Simulation summary

initially bare TiN(100), then modified (N replaced by O: 1.4 per nm²), recoil ejection of TiO from the surface, kick along the outward normal to the group TiO as a whole with ligands that it shared with its neighbours, which has 4 Ti-N and 4 O-Ti bonds to the surface and whose Ti lies 0.20 Å below the highest atom, 0.71 nm² cell at 0 K / r2SCAN meta-GGA / mean Bader charge of the Ti bonded to it (before the kick): 1.76 e